DFT results

| formula | symmetry | system | method | remark | result |
|---|---|---|---|---|---|
| B4 magnesium selenide | - | temperature: 300, grain: 20, mass of: Mg, mass: 65.4 | Boltzmann equation in r2SCAN, with Mg's mass set to 65.4 | - | average lattice thermal conductivity at 300 K (BTE, r2SCAN) with the atomic mass of one element changed 17.15 W/m-K; lattice thermal conductivity along the most conductive direction at 300 K (BTE, r2SCAN, atomic mass of one element changed) 17.51 W/m-K; r2SCAN BTE phonon thermal conductivity κph in the direction of poorest heat conduction at 300 K, with one element assigned a different mass 16.97 W/m-K; lattice thermal conductivity anisotropy κ_max/κ_min at 300 K with one element's mass changed (BTE, r2SCAN) 1.03; direction-averaged κL at 300 K without isotope scattering (r2SCAN phonon BTE, modified atomic mass for one element) 18.28 W/m-K; mean relative phonon linewidth at 300 K (BTE, r2SCAN, one element's mass changed) 0.80 % |
| Al₂SiTe | I4̄2d | temperature: 300, grain: 50, mass of: Al, mass: 69.7 | Boltzmann equation in r2SCAN, with Al's mass set to 69.7 | - | average lattice thermal conductivity at 300 K (BTE, r2SCAN) with the atomic mass of one element changed 14.18 W/m-K; lattice thermal conductivity along the most conductive direction at 300 K (BTE, r2SCAN, atomic mass of one element changed) 14.49 W/m-K; r2SCAN BTE phonon thermal conductivity κph in the direction of poorest heat conduction at 300 K, with one element assigned a different mass 13.57 W/m-K; lattice thermal conductivity anisotropy κ_max/κ_min at 300 K with one element's mass changed (BTE, r2SCAN) 1.07; direction-averaged κL at 300 K without isotope scattering (r2SCAN phonon BTE, modified atomic mass for one element) 14.53 W/m-K; mean relative phonon linewidth at 300 K (BTE, r2SCAN, one element's mass changed) 0.59 % |
| SrPd3O6 | Cmmm | temperature: 300, mass of: Sr, mass: 300.0 | Boltzmann equation in r2SCAN, with Sr's mass set to 300 | without scattering by electrons | average lattice thermal conductivity at 300 K (BTE, r2SCAN) with the atomic mass of one element changed 29.71 W/m-K; lattice thermal conductivity along the most conductive direction at 300 K (BTE, r2SCAN, atomic mass of one element changed) 36.15 W/m-K; r2SCAN BTE phonon thermal conductivity κph in the direction of poorest heat conduction at 300 K, with one element assigned a different mass 25.63 W/m-K; lattice thermal conductivity anisotropy κ_max/κ_min at 300 K with one element's mass changed (BTE, r2SCAN) 1.41; direction-averaged κL at 300 K without isotope scattering (r2SCAN phonon BTE, modified atomic mass for one element) 31.37 W/m-K; lattice thermal conductivity along the a axis at 300 K from the Boltzmann transport equation in r2SCAN with the atomic mass of one element changed 27.34 W/m-K |
| MgZr₄O₉ | C2/m | temperature: 300, mass of: Zr, mass: 178.5 | Boltzmann equation in r2SCAN, with Zr's mass set to 178.5 | - | average lattice thermal conductivity at 300 K (BTE, r2SCAN) with the atomic mass of one element changed 6.34 W/m-K; direction-averaged κL at 300 K without isotope scattering (r2SCAN phonon BTE, modified atomic mass for one element) 6.44 W/m-K; mean relative phonon linewidth at 300 K (BTE, r2SCAN, one element's mass changed) 2.54 %; wave-like tunneling fraction of the lattice thermal conductivity at 300 K from the Boltzmann transport equation in r2SCAN with the mass of one element altered 12.87 %; four-phonon scattering fraction for heat-carrying modes at 300 K from the Boltzmann transport equation with r2SCAN and an altered atomic mass for one element 4.3 %; phonon mean free path at 50% cumulative lattice thermal conductivity at 300 K (BTE, r2SCAN, one element's mass changed) 28.1 nm |
| ordered Cd₀.₂₅Zn₀.₇₅Te | P4̄3m | temperature: 300, mass of: Cd, mass: 65.4 | Boltzmann equation in r2SCAN+rVV10, with Cd's mass set to 65.4 | - | average lattice thermal conductivity at 300 K (BTE, r2SCAN) with the atomic mass of one element changed 10.35 W/m-K; lattice thermal conductivity along the most conductive direction at 300 K (BTE, r2SCAN, atomic mass of one element changed) 10.35 W/m-K; r2SCAN BTE phonon thermal conductivity κph in the direction of poorest heat conduction at 300 K, with one element assigned a different mass 10.35 W/m-K; lattice thermal conductivity anisotropy κ_max/κ_min at 300 K with one element's mass changed (BTE, r2SCAN) 1.00; direction-averaged κL at 300 K without isotope scattering (r2SCAN phonon BTE, modified atomic mass for one element) 10.60 W/m-K; mean relative phonon linewidth at 300 K (BTE, r2SCAN, one element's mass changed) 1.11 % |
| Cu₂HgSiSeS₃ | Cm | temperature: 300, mass of: Hg, mass: 24.3 | Boltzmann equation in r2SCAN, with Hg's mass set to 24.3 | - | average lattice thermal conductivity at 300 K (BTE, r2SCAN) with the atomic mass of one element changed 2.37 W/m-K; lattice thermal conductivity along the most conductive direction at 300 K (BTE, r2SCAN, atomic mass of one element changed) 2.76 W/m-K; r2SCAN BTE phonon thermal conductivity κph in the direction of poorest heat conduction at 300 K, with one element assigned a different mass 1.69 W/m-K; lattice thermal conductivity anisotropy κ_max/κ_min at 300 K with one element's mass changed (BTE, r2SCAN) 1.63; direction-averaged κL at 300 K without isotope scattering (r2SCAN phonon BTE, modified atomic mass for one element) 2.39 W/m-K; mean relative phonon linewidth at 300 K (BTE, r2SCAN, one element's mass changed) 4.43 % |
| Zn₂Al₂O₅ | R3m | temperature: 300, mass of: Al, mass: 69.7 | Boltzmann equation in r2SCAN, with Al's mass set to 69.7 | - | average lattice thermal conductivity at 300 K (BTE, r2SCAN) with the atomic mass of one element changed 14.49 W/m-K; lattice thermal conductivity along the most conductive direction at 300 K (BTE, r2SCAN, atomic mass of one element changed) 15.97 W/m-K; r2SCAN BTE phonon thermal conductivity κph in the direction of poorest heat conduction at 300 K, with one element assigned a different mass 11.53 W/m-K; lattice thermal conductivity anisotropy κ_max/κ_min at 300 K with one element's mass changed (BTE, r2SCAN) 1.38; direction-averaged κL at 300 K without isotope scattering (r2SCAN phonon BTE, modified atomic mass for one element) 14.80 W/m-K; mean relative phonon linewidth at 300 K (BTE, r2SCAN, one element's mass changed) 2.24 % |
| ilmenite-type magnesium metastannate | R3̄ | temperature: 300, mass of: Mg, mass: 65.4 | Boltzmann equation in r2SCAN, with Mg's mass set to 65.4 | - | average lattice thermal conductivity at 300 K (BTE, r2SCAN) with the atomic mass of one element changed 12.47 W/m-K; lattice thermal conductivity along the most conductive direction at 300 K (BTE, r2SCAN, atomic mass of one element changed) 12.77 W/m-K; r2SCAN BTE phonon thermal conductivity κph in the direction of poorest heat conduction at 300 K, with one element assigned a different mass 11.88 W/m-K; lattice thermal conductivity anisotropy κ_max/κ_min at 300 K with one element's mass changed (BTE, r2SCAN) 1.08; direction-averaged κL at 300 K without isotope scattering (r2SCAN phonon BTE, modified atomic mass for one element) 12.76 W/m-K; mean relative phonon linewidth at 300 K (BTE, r2SCAN, one element's mass changed) 1.51 % |
| 3R-CuRhO₂ | - | temperature: 300, mass of: Rh, mass: 69.7 | Boltzmann equation in r2SCAN, with Rh's mass set to 69.7 | - | average lattice thermal conductivity at 300 K (BTE, r2SCAN) with the atomic mass of one element changed 83.71 W/m-K; lattice thermal conductivity along the most conductive direction at 300 K (BTE, r2SCAN, atomic mass of one element changed) 84.39 W/m-K; r2SCAN BTE phonon thermal conductivity κph in the direction of poorest heat conduction at 300 K, with one element assigned a different mass 82.37 W/m-K; lattice thermal conductivity anisotropy κ_max/κ_min at 300 K with one element's mass changed (BTE, r2SCAN) 1.02; direction-averaged κL at 300 K without isotope scattering (r2SCAN phonon BTE, modified atomic mass for one element) 87.03 W/m-K; mean relative phonon linewidth at 300 K (BTE, r2SCAN, one element's mass changed) 0.51 % |
| Mg₂ZnS₃ | Cmc2₁ | temperature: 300, mass of: Zn, mass: 24.3 | Boltzmann equation in r2SCAN+rVV10, with Zn's mass set to 24.3 | - | average lattice thermal conductivity at 300 K (BTE, r2SCAN) with the atomic mass of one element changed 27.32 W/m-K; lattice thermal conductivity along the most conductive direction at 300 K (BTE, r2SCAN, atomic mass of one element changed) 28.25 W/m-K; r2SCAN BTE phonon thermal conductivity κph in the direction of poorest heat conduction at 300 K, with one element assigned a different mass 25.58 W/m-K; lattice thermal conductivity anisotropy κ_max/κ_min at 300 K with one element's mass changed (BTE, r2SCAN) 1.10; direction-averaged κL at 300 K without isotope scattering (r2SCAN phonon BTE, modified atomic mass for one element) 28.53 W/m-K; mean relative phonon linewidth at 300 K (BTE, r2SCAN, one element's mass changed) 0.70 % |
| Zn₂HfO₄ | C2/m | temperature: 300, mass of: O, mass: 9.3 | Boltzmann equation in r2SCAN, with O's mass set to 9.3 | - | average lattice thermal conductivity at 300 K (BTE, r2SCAN) with the atomic mass of one element changed 15.41 W/m-K; lattice thermal conductivity along the most conductive direction at 300 K (BTE, r2SCAN, atomic mass of one element changed) 20.91 W/m-K; r2SCAN BTE phonon thermal conductivity κph in the direction of poorest heat conduction at 300 K, with one element assigned a different mass 10.31 W/m-K; lattice thermal conductivity anisotropy κ_max/κ_min at 300 K with one element's mass changed (BTE, r2SCAN) 2.03; direction-averaged κL at 300 K without isotope scattering (r2SCAN phonon BTE, modified atomic mass for one element) 15.72 W/m-K; mean relative phonon linewidth at 300 K (BTE, r2SCAN, one element's mass changed) 1.86 % |
| Mg₂GaAsN₄ | Pmn2₁ | temperature: 300, mass of: As, mass: 31.0 | Boltzmann equation in r2SCAN, with As's mass set to 31 | - | average lattice thermal conductivity at 300 K (BTE, r2SCAN) with the atomic mass of one element changed 50.76 W/m-K; lattice thermal conductivity along the most conductive direction at 300 K (BTE, r2SCAN, atomic mass of one element changed) 56.76 W/m-K; r2SCAN BTE phonon thermal conductivity κph in the direction of poorest heat conduction at 300 K, with one element assigned a different mass 39.30 W/m-K; lattice thermal conductivity anisotropy κ_max/κ_min at 300 K with one element's mass changed (BTE, r2SCAN) 1.44; direction-averaged κL at 300 K without isotope scattering (r2SCAN phonon BTE, modified atomic mass for one element) 53.04 W/m-K; mean relative phonon linewidth at 300 K (BTE, r2SCAN, one element's mass changed) 0.46 % |
| CoPt₃O₆ | Cmmm | temperature: 300, mass of: Co, mass: 236.0 | Boltzmann equation in r2SCAN, with Co's mass set to 236 | without scattering by spins | average lattice thermal conductivity at 300 K (BTE, r2SCAN) with the atomic mass of one element changed 16.43 W/m-K; lattice thermal conductivity along the most conductive direction at 300 K (BTE, r2SCAN, atomic mass of one element changed) 23.53 W/m-K; r2SCAN BTE phonon thermal conductivity κph in the direction of poorest heat conduction at 300 K, with one element assigned a different mass 11.47 W/m-K; lattice thermal conductivity anisotropy κ_max/κ_min at 300 K with one element's mass changed (BTE, r2SCAN) 2.05; direction-averaged κL at 300 K without isotope scattering (r2SCAN phonon BTE, modified atomic mass for one element) 16.59 W/m-K; lattice thermal conductivity along the a axis at 300 K from the Boltzmann transport equation in r2SCAN with the atomic mass of one element changed 14.28 W/m-K |
| Mg₂HgCdSe₄ | I4̄2m | temperature: 300, grain: 20, mass of: Hg, mass: 112.4 | Boltzmann equation in r2SCAN+rVV10, with Hg's mass set to 112.4 | - | average lattice thermal conductivity at 300 K (BTE, r2SCAN) with the atomic mass of one element changed 2.51 W/m-K; lattice thermal conductivity along the most conductive direction at 300 K (BTE, r2SCAN, atomic mass of one element changed) 2.82 W/m-K; r2SCAN BTE phonon thermal conductivity κph in the direction of poorest heat conduction at 300 K, with one element assigned a different mass 1.88 W/m-K; lattice thermal conductivity anisotropy κ_max/κ_min at 300 K with one element's mass changed (BTE, r2SCAN) 1.50; direction-averaged κL at 300 K without isotope scattering (r2SCAN phonon BTE, modified atomic mass for one element) 2.55 W/m-K; mean relative phonon linewidth at 300 K (BTE, r2SCAN, one element's mass changed) 2.35 % |
| FeSi2 | Cmce | temperature: 300, mass of: Fe, mass: 101.1 | Boltzmann equation in r2SCAN, with Fe's mass set to 101.1 | - | average lattice thermal conductivity at 300 K (BTE, r2SCAN) with the atomic mass of one element changed 22.32 W/m-K; lattice thermal conductivity along the most conductive direction at 300 K (BTE, r2SCAN, atomic mass of one element changed) 24.14 W/m-K; r2SCAN BTE phonon thermal conductivity κph in the direction of poorest heat conduction at 300 K, with one element assigned a different mass 21.26 W/m-K; lattice thermal conductivity anisotropy κ_max/κ_min at 300 K with one element's mass changed (BTE, r2SCAN) 1.14; direction-averaged κL at 300 K without isotope scattering (r2SCAN phonon BTE, modified atomic mass for one element) 22.77 W/m-K; mean relative phonon linewidth at 300 K (BTE, r2SCAN, one element's mass changed) 0.44 % |
| InSnO₃ | P3̄1m | temperature: 300, mass of: Sn, mass: 28.1 | Boltzmann equation in r2SCAN, with Sn's mass set to 28.1 | - | average lattice thermal conductivity at 300 K (BTE, r2SCAN) with the atomic mass of one element changed 19.45 W/m-K; lattice thermal conductivity along the most conductive direction at 300 K (BTE, r2SCAN, atomic mass of one element changed) 24.22 W/m-K; r2SCAN BTE phonon thermal conductivity κph in the direction of poorest heat conduction at 300 K, with one element assigned a different mass 9.91 W/m-K; lattice thermal conductivity anisotropy κ_max/κ_min at 300 K with one element's mass changed (BTE, r2SCAN) 2.44; direction-averaged κL at 300 K without isotope scattering (r2SCAN phonon BTE, modified atomic mass for one element) 19.49 W/m-K; mean relative phonon linewidth at 300 K (BTE, r2SCAN, one element's mass changed) 1.15 % |
| Mg₂ZnO₃ | P3̄m1 | temperature: 300, grain: 20, mass of: Zn, mass: 24.3 | Boltzmann equation in r2SCAN, with Zn's mass set to 24.3 | - | average lattice thermal conductivity at 300 K (BTE, r2SCAN) with the atomic mass of one element changed 23.85 W/m-K; lattice thermal conductivity along the most conductive direction at 300 K (BTE, r2SCAN, atomic mass of one element changed) 25.45 W/m-K; r2SCAN BTE phonon thermal conductivity κph in the direction of poorest heat conduction at 300 K, with one element assigned a different mass 20.66 W/m-K; lattice thermal conductivity anisotropy κ_max/κ_min at 300 K with one element's mass changed (BTE, r2SCAN) 1.23; direction-averaged κL at 300 K without isotope scattering (r2SCAN phonon BTE, modified atomic mass for one element) 25.21 W/m-K; mean relative phonon linewidth at 300 K (BTE, r2SCAN, one element's mass changed) 1.33 % |
| AgCd₂GaTe₄ | Cm | temperature: 300, grain: 20, mass of: Te, mass: 79.0 | Boltzmann equation in r2SCAN+rVV10, with Te's mass set to 79 | without scattering by electrons | average lattice thermal conductivity at 300 K (BTE, r2SCAN) with the atomic mass of one element changed 1.38 W/m-K; lattice thermal conductivity along the most conductive direction at 300 K (BTE, r2SCAN, atomic mass of one element changed) 1.58 W/m-K; r2SCAN BTE phonon thermal conductivity κph in the direction of poorest heat conduction at 300 K, with one element assigned a different mass 1.24 W/m-K; lattice thermal conductivity anisotropy κ_max/κ_min at 300 K with one element's mass changed (BTE, r2SCAN) 1.28; direction-averaged κL at 300 K without isotope scattering (r2SCAN phonon BTE, modified atomic mass for one element) 1.38 W/m-K; lattice thermal conductivity along the a axis at 300 K from the Boltzmann transport equation in r2SCAN with the atomic mass of one element changed 1.31 W/m-K |
| YMoN₂ | Pnma | temperature: 300, mass of: Mo, mass: 183.8 | Boltzmann equation in r2SCAN, with Mo's mass set to 183.8 | without scattering by electrons; metallic, and in good metals electrons carry most of the heat; the lattice part leaves out scattering by electrons, so may be too high | average lattice thermal conductivity at 300 K (BTE, r2SCAN) with the atomic mass of one element changed 19.66 W/m-K; lattice thermal conductivity along the most conductive direction at 300 K (BTE, r2SCAN, atomic mass of one element changed) 29.11 W/m-K; r2SCAN BTE phonon thermal conductivity κph in the direction of poorest heat conduction at 300 K, with one element assigned a different mass 13.87 W/m-K; lattice thermal conductivity anisotropy κ_max/κ_min at 300 K with one element's mass changed (BTE, r2SCAN) 2.10; direction-averaged κL at 300 K without isotope scattering (r2SCAN phonon BTE, modified atomic mass for one element) 22.28 W/m-K; lattice thermal conductivity along the a axis at 300 K from the Boltzmann transport equation in r2SCAN with the atomic mass of one element changed 15.99 W/m-K |
| aluminum selenate | R3̄ | temperature: 300, mass of: Se, mass: 32.1 | Boltzmann equation in r2SCAN, with Se's mass set to 32.1 | - | average lattice thermal conductivity at 300 K (BTE, r2SCAN) with the atomic mass of one element changed 2.43 W/m-K; lattice thermal conductivity along the most conductive direction at 300 K (BTE, r2SCAN, atomic mass of one element changed) 2.55 W/m-K; r2SCAN BTE phonon thermal conductivity κph in the direction of poorest heat conduction at 300 K, with one element assigned a different mass 2.17 W/m-K; lattice thermal conductivity anisotropy κ_max/κ_min at 300 K with one element's mass changed (BTE, r2SCAN) 1.17; direction-averaged κL at 300 K without isotope scattering (r2SCAN phonon BTE, modified atomic mass for one element) 2.43 W/m-K; mean relative phonon linewidth at 300 K (BTE, r2SCAN, one element's mass changed) 2.70 % |
| LaYO2(O2) | P21/m | temperature: 300, mass of: O, mass: 64.0 | Boltzmann equation in r2SCAN, with O's mass set to 64 | - | average lattice thermal conductivity at 300 K (BTE, r2SCAN) with the atomic mass of one element changed 4.78 W/m-K; lattice thermal conductivity along the most conductive direction at 300 K (BTE, r2SCAN, atomic mass of one element changed) 5.22 W/m-K; r2SCAN BTE phonon thermal conductivity κph in the direction of poorest heat conduction at 300 K, with one element assigned a different mass 3.91 W/m-K; lattice thermal conductivity anisotropy κ_max/κ_min at 300 K with one element's mass changed (BTE, r2SCAN) 1.34; direction-averaged κL at 300 K without isotope scattering (r2SCAN phonon BTE, modified atomic mass for one element) 4.79 W/m-K; mean relative phonon linewidth at 300 K (BTE, r2SCAN, one element's mass changed) 1.55 % |
| Mg₂Si₂SbP₃ | C2 | temperature: 300, grain: 20, mass of: Sb, mass: 74.9 | Boltzmann equation in r2SCAN, with Sb's mass set to 74.9 | - | average lattice thermal conductivity at 300 K (BTE, r2SCAN) with the atomic mass of one element changed 15.63 W/m-K; lattice thermal conductivity along the most conductive direction at 300 K (BTE, r2SCAN, atomic mass of one element changed) 17.18 W/m-K; r2SCAN BTE phonon thermal conductivity κph in the direction of poorest heat conduction at 300 K, with one element assigned a different mass 14.53 W/m-K; lattice thermal conductivity anisotropy κ_max/κ_min at 300 K with one element's mass changed (BTE, r2SCAN) 1.18; direction-averaged κL at 300 K without isotope scattering (r2SCAN phonon BTE, modified atomic mass for one element) 15.90 W/m-K; mean relative phonon linewidth at 300 K (BTE, r2SCAN, one element's mass changed) 0.74 % |
| TiNb3O6 | R-3 | temperature: 300, mass of: Ti, mass: 300.0 | Boltzmann equation in r2SCAN, with Ti's mass set to 300 | - | average lattice thermal conductivity at 300 K (BTE, r2SCAN) with the atomic mass of one element changed 8.95 W/m-K; lattice thermal conductivity along the most conductive direction at 300 K (BTE, r2SCAN, atomic mass of one element changed) 9.79 W/m-K; r2SCAN BTE phonon thermal conductivity κph in the direction of poorest heat conduction at 300 K, with one element assigned a different mass 8.52 W/m-K; lattice thermal conductivity anisotropy κ_max/κ_min at 300 K with one element's mass changed (BTE, r2SCAN) 1.15; direction-averaged κL at 300 K without isotope scattering (r2SCAN phonon BTE, modified atomic mass for one element) 9.03 W/m-K; mean relative phonon linewidth at 300 K (BTE, r2SCAN, one element's mass changed) 1.27 % |
| BeZnSi₂P₄ | I4̄ | temperature: 300, grain: 20, mass of: P, mass: 74.9 | Boltzmann equation in r2SCAN, with P's mass set to 74.9 | - | average lattice thermal conductivity at 300 K (BTE, r2SCAN) with the atomic mass of one element changed 49.02 W/m-K; lattice thermal conductivity along the most conductive direction at 300 K (BTE, r2SCAN, atomic mass of one element changed) 49.73 W/m-K; r2SCAN BTE phonon thermal conductivity κph in the direction of poorest heat conduction at 300 K, with one element assigned a different mass 47.61 W/m-K; lattice thermal conductivity anisotropy κ_max/κ_min at 300 K with one element's mass changed (BTE, r2SCAN) 1.04; direction-averaged κL at 300 K without isotope scattering (r2SCAN phonon BTE, modified atomic mass for one element) 51.09 W/m-K; mean relative phonon linewidth at 300 K (BTE, r2SCAN, one element's mass changed) 0.37 % |